We ran PBEsol on r²SCAN+rVV10 geometries on a substrate-free ZrO2 film with a thickness of 6 cation layers, cut parallel to the (100) plane of the polar Pca21 crystal (polar axis c, 1×2 cell, bare, doped with 2 Gd for Zr and 1 O vacancy per 51 Å² cell, dopants in the middle layers) (remark: not checked against measurements; the doped film is only metastable) and found that its solution energy (taking up bixbyite Gd2O3 and giving off monoclinic ZrO2) is 0.555 eV per Gd and its magnitude of the change on doping in the vacuum-level step is 0.30 eV.
We ran r²SCAN+rVV10 on a vacuum-separated HfO2 (101) slab containing 6 cation planes and constructed from the tetragonal structure (space group P42/nmc) (indexed on a 3.6 × 3.6 × 5.2 Å cell, bare, doped with 2 Gd for Hf and 1 O vacancy per 45 Å² cell, dopants in the second cation layer) (remark: not checked against measurements; the doped film is only metastable) and found that its solution energy (taking up bixbyite Gd2O3 and giving off monoclinic HfO2) is -0.699 eV per Gd and its change on doping in the vacuum-level step (face near the dopants minus far face) is -1.22 eV.